Simulation summary

| Formula | Case | Theory | Remark | Result |
|---|---|---|---|---|
| Ag segregated at the Σ5 (210)[001] symmetric tilt grain boundary in bcc Mo | solute concentration at the boundary of 1 atom/0.89 nm² | r²SCAN | not checked against measurements | FS segregation energy with the solute in its most stable site on either fracture surface, substitutional site in bulk Mo as zero (negative = bound) -2.71 eV |
| Mn at the coincidence interface of Mo(110) with Ti-terminated TiN(111) | one solute atom per 0.98 nm², matched at 14:13 surface cells, rotated by 0.8°, TiN strained by 0.2% and -2.7% | r²SCAN | not checked against measurements; an idealized interface, with no sites tried inside the TiN | solute free-surface segregation energy, TiN fracture surface vs bulk Mo substitutional site (negative if favourable) 0.15 eV |